formula & symmetry & case & theory & remark & result \\
\hline
perovskite SrSnO3 & - & (001) film at -2% biaxial strain, space group P21/m & r2SCAN+rVV10 & not checked against measurements & strain energy relative to the unstrained cell 47.3 meV per formula unit; mean in-plane stress σ∥ (tension positive) -5.6 GPa \\
amorphous WO3 with 4.1 OH per nm² (a model of tungsten's native oxide) & - & reaction O-H* + HfCpCl3 → O-Hf(C5H5)Cl2* + HCl (HfCpCl3 = trichloro(cyclopentadienyl)hafnium), 1.46 nm² cell & ωB97M-V//r2SCAN+rVV10 & not checked against measurements; one patch of a glass that a learned potential made & ΔE_rxn (separated reactants → adsorbed products) -0.79 eV; energy of the separated products relative to the separated reactants -0.71 eV; E_des of the gaseous product 0.08 eV \\
OH-terminated amorphous SiO2 (4.1 OH nm⁻²) & - & O atom (in a molecule with no bond to the surface; bonded to C and Si) of intact adsorbed Si(nPr)(OMe)3, adsorption density 0.69 nm⁻² & r2SCAN on r2SCAN+rVV10 geometries & one small patch, and a learned potential made the glass; the surface is metastable, as it has a lower form & ground-state Bader charge of O -1.39 e; QTAIM charge of O in the presence of the core hole, including the hole's charge -0.77 e; adsorbate Bader electron gain in the core-hole state (overstates charge transfer) 0.06 \\
CsCl-type HfOs & - & r2SCAN-optimized geometry & r2SCAN + SOC + Boltzmann transport with a constant relaxation time & the same calculation in r2SCAN missed its lab check on Hall coefficients for a constant mean free path & ordinary Hall effect (OHE) coefficient at 295 K (weak field, negative for electrons) 7.97 ×10⁻¹⁰ m³/C \\
Sc-substituted AlN in the layered hexagonal phase, kept flat, with Sc at 41.7% cation-site occupancy & - & lattice-matched in plane to wurtzite (0001), biaxially strained by -2%, one SQS supercell (Al28Sc20N48) & HSE06 on r2SCAN+rVV10 geometries & not checked against measurements & valence-band edge referenced to that of the wurtzite film, with anion-site alignment 1.53 eV; conduction band minimum relative to that of the wurtzite film, aligned at the anions -0.88 eV \\
substitutional F at the O site in a-InGaZnO with In:Ga:Zn = 5:1:3 & - & Fermi level at the conduction band edge, reference states ½F2 and ½O2, oxygen site with original nearest neighbors Ga (1.85 Å) and Zn (1.94, 1.95 Å) & HSE06 (relaxed in HSE06) & a learned potential made the glass; not checked against measurements; one site in one model & formation energy in charge state +1 -0.50 eV; formation energy in charge state -1 0.64 eV \\
gas-phase dissociative electron attachment e⁻ + ZnMe(StBu) → Zn(StBu) + CH3⁻ & - & - & PBE0-D3(BJ)//ωB97X-D3(BJ) & not checked against measurements & minimum energy thermochemically required for the reaction at 0 K 3.08 eV \\
amorphous In-Ga-Zn oxide (In:Ga:Zn = 3:1:2) & - & H atom (neighbours In at 1.78 Å (which has 5 O), Ga at 2.16 Å (4 O); nearest O at 2.35 and 2.54 Å) at interstitial H (charge -1; as H on metal; nearest metals In at 1.8 Å, Ga at 2.2 Å, Zn at 2.3 Å, In at 3.1 Å and In at 3.3 Å) & DFT (r2SCAN) & such values missed their lab check, which had only other elements; a learned potential made the glass; usually not the lowest form at this charge & ²H quadrupole coupling constant C_Q 0.061 MHz; EFG tensor asymmetry 0.12 \\
atomic I adsorbed on Ni-terminated δ-Ni2Si(100) (axes b < a < c) & - & in-plane cell area 1.05 nm² & RPBE//rev-vdW-DF2 & not checked against measurements & mean energy of formation per adsorbate from I2(g) at 6.7 per nm² -0.88 eV; mean energy of formation per adsorbate from I2(g) at 7.6 per nm² -0.81 eV \\
a-TiO2 & - & one Ne atom, lowest-energy interstitial site of one cell, centre 2.43 Å from the nearest pristine host atom, shortest contact with the host Ne···O 2.56 Å, static configuration & r2SCAN+rVV10 & a learned potential made the glass & harmonic vibrational frequency of the guest's highest mode with the glass atoms frozen 210 cm-1; 2nd highest guest harmonic frequency in the frozen-host approximation 190 cm-1; 3rd highest harmonic frequency from the guest-only partial Hessian 130 cm-1 \\
F_O defect in a-In-Ga-O (In/Ga = 1/5) & - & on a threefold-coordinated O site with Ga neighbors at 1.83, 1.95 and 1.95 Å in the pristine host & HISS & a learned potential made the glass; not checked against measurements; one site in one model & energy of the oxygen vacancy filling reaction with half a molecule of F2 (defect charge 0 unfilled and +1 filled, Fermi level at the conduction band minimum, negative if favoured) -4.89 eV; energy of the oxygen vacancy filling reaction with half a molecule of F2 (defect charge +2 unfilled and +1 filled, Fermi level at the conduction band minimum, negative if favoured) -5.40 eV \\
the gas-phase dissociative ionization e⁻ + SiF(OH)2 → SiF(OH)⁺ + OH + 2 e⁻ & - & - & B2GP-PLYP-D3(BJ)//ωB97X-D3(BJ) & not checked against measurements & minimum energy thermochemically required for the reaction at 0 K 13.18 eV \\
alpha-gallium(III) nitride & - & interstitial B diffusion, path: the lowest for long-range travel within one plane, charge +3 & DFT (PBEsol) & a rival form or path lies close; not checked against measurements & activation volume for migration (positive when the barrier increases with pressure) 1.4 Å3; rate of change of the diffusion barrier with equibiaxial tensile strain in the (001) plane -59 meV/%; min. dE_m/dε over orientations (uniaxial stress ∥ [100], tensile ε > 0) -58 meV/%; upper limit over orientations of the slope of hopping barrier versus tensile strain, uniaxial loading along [100] 28 meV/% \\
alpha-aluminum oxide & R-3c & Sn_Al, charge 0, spin 1/2, about C3 symmetry, nucleus: O with 3 Al at 1.82 to 1.93 Å and 1 Sn at 2.07 Å, 2.07 Å from the atom with the most spin, mean of 3 alike & DD-PBE0 on HSE06 geometries & this charge is never the stable one & ¹⁷O A_iso -141 MHz; A_dip(¹⁷O) (A∥ = A_iso + 2A_dip) -22.1 MHz; nuclear quadrupole coupling constant of ¹⁷O 2.10 MHz; local spin population from Voronoi analysis 0.134 electrons \\
V single atom on defective free-standing 1H-MoS2 monolayer with one missing Mo atom & - & - & r2SCAN+rVV10 & this method missed its lab check & E_ads at the most favorable site, referenced to the isolated atom, positive for binding 12.26 eV; penetration transition-state energy vs. free atom -6.35 eV; energy at the most stable site relative to bulk V -7.35 eV; ΔETS for passing through the sheet (ref. bulk V) -1.44 eV; relative energy of the deepest site (zero: adatom on pristine sheet) -9.82 eV; energy at the top of the pass-through path measured from the adatom state on the pristine monolayer -3.91 eV \\
Ta(SH)⁻(g) → Ta(g) + SH⁻(g) & - & - & ωB97M-V//ωB97X-D3(BJ) & not checked against measurements; an atom's spin-orbit lowering may be too small & energy of dissociation at 0 K 1.88 eV \\